Compound; Symmetry; Case; Functional; Remark; Result
Ag2GeHgS2Te2; #42; -; DFT-PBEsol; -; volume 27 Å³/atom
AlH6Lu; #166; at 8 GPa; rev-vdW-DF2; -; computed smallest direct gap 2.783 eV
Sn4ZnTe5; I4/mmm; -; DFT-PBEsol; -; volume 29 Å³/atom
Cl6Cs2Re; #225; -; SCAN; -; formation energy -1.6 eV/atom
Ir2Ni3; #139; -; PET-OMat-S (machine-learned potential); -; bulk modulus 240 GPa
Hf6N2TiZr; #123; -; SevenNet-l3i5 (machine-learned potential); -; "elastic constant C44 25.26 GPa; Poisson's ratio (Hill average) 0.378; longitudinal speed of sound in a polycrystal 3.830 km/s; transverse speed of sound in a polycrystal 1.696 km/s; elastic Debye temperature 216.7 K"
NbSn3S5Se3; Cm; at 2 GPa; DFT-PBEsol; -; density of states within about 0.4 eV of the Fermi level 0.290 states/eV per atom
MgPb2Zn3Te6; Pmm2; -; DFT (LDA); doubtful: it includes the strain energy of another functional's geometry; formation energy -0.3 eV/atom